Calculated properties

Formula & Symmetry & System & Theory & Remark & Hole conductivity effective mass (directional harmonic mean) [mₑ] \\
\hline
ordered CdS0.5Se0.5 & R3m & +0.5% biaxial strain in the (0001) plane & WC & - & 0.183 \\
PbTiO3 & Pm-3m & on the lattice of PbSnO3 & rev-vdW-DF2 & doubtful & 2.122 \\
GeBi2Te4 & R-3m & at 3 GPa & rev-vdW-DF2 & - & 0.042 \\
Cu4In3GaO8 & P2/m & - & r²SCAN & doubtful & 2.820 \\